Computed values

Task: estimate the PBEsol result for a (1 0 0) slab of tetragonal Ti$_2$CuH$_2$ (space group No. 139) (slab thickness = 7.8 Å).
Answer: density of states within about 0.2 eV of the Fermi level 0.691 states/eV per atom

Q: What does HSE06 give for a (1 1 0) slab of tetragonal Ta$_3$Mo$_2$Fe (space group No. 123) (slab thickness = 6.7 Å)?
A: The density of states within about 0.2 eV of the Fermi level is 0.658 states/eV per atom and the spin polarisation near the Fermi level is -13.18 %.